DFT results

compound & symmetry & case & functional & remark & formation energy E$_{f}$ [eV] \\
\hline
N6 Sc1 Ti5 & #12 & neutral Va$_{\mathrm{N}}$ defect (site 2 of 2), 36-atom supercell, elemental reference states & PBEsol & - & 2.96 \\
Fe1 Ge1 Ni2 O6 & #146 & neutral Ge$_{\mathrm{i}}$ defect, 40-atom supercell, elemental reference states & PBEsol & doubtful & 0.72 \\
Nb1 W4 Zr1 & #216 & neutral Va$_{\mathrm{Zr}}$ defect, 24-atom supercell, elemental reference states & PBEsol & - & 5.60 \\
RbLaSiC4N8 & I-4 & neutral Si-on-C antisite, 30-atom cell, from the pure elements & HSE06 & doubtful: it includes the strain energy of another functional's geometry & 0.96 \\
Mg1 Pd2 Zr1 & #123 & neutral Pd$_{\mathrm{Mg}}$ defect, 32-atom supercell, elemental reference states & PBEsol & - & 0.36 \\
Pd14 Ti1 Zr1 & #123 & neutral Va$_{\mathrm{Pd}}$ defect (site 1 of 5), 32-atom supercell, elemental reference states & r2SCAN & - & 1.37 \\
Ag2 F8 In1 Ni1 & #10 & neutral In$_{\mathrm{Ag}}$ defect, 24-atom supercell, elemental reference states & rVV10 & - & -3.79 \\
In4AlN5 & Cm & neutral N vacancy (site 4 of 5), 30-atom cell, from the pure elements & r2SCAN & - & 1.78 \\
Ba1 Mo6 Te6 & #174 & neutral Va$_{\mathrm{Te}}$ defect (site 1 of 2), 26-atom supercell, elemental reference states & HSE06 & doubtful: it includes the strain energy of another functional's geometry & 2.54 \\
As3 Ga1 In4 Sb2 & #8 & neutral Va$_{\mathrm{In}}$ defect (site 1 of 4), 30-atom supercell, elemental reference states & r²SCAN+D4+SOC & doubtful: it includes the strain energy of another functional's geometry & 2.94 \\
Ba2Sr3Ca4 & C2/m & neutral Ca vacancy (next to 2 Ba, 4 Ca and 6 Sr), 36-atom cell, from the pure elements & PET-OMAD-S (machine-learned potential) & - & 0.82 \\
Si8CGe7 & Cm & neutral H interstitial, 32-atom cell, from the pure elements & PBEsol & - & 1.07 \\